When cleavage of hydrogen from surface-bound SiHCH3, with SiCH3 and H both staying adsorbed, on TaSi2(10-12) terminated by silicon is calculated with harmonic transition-state theory on RPBE//rev-vdW-DF2 (remark: the surface itself rearranges), the log10 k_f(200 °C) in s⁻¹ is 12.9, the log10 k_f(300 °C) in s⁻¹ is 12.9 and the log10 k_f(400 °C) in s⁻¹ is 12.9.
When an O atom (bonded to 4 In; 2.84 Å from the defect) at interstitial H (charge +1; as a hydroxyl; nearest metals Zn at 2.6 Å, In at 2.7 Å, Zn at 2.8 Å, In at 2.9 Å and In at 3.2 Å) in amorphous In-Zn-O with In:Zn = 5:1 is calculated with HSE06 on r2SCAN geometries (remark: such values missed their lab check; a learned potential made the glass), the C_Q(¹⁷O) is -2.37 MHz.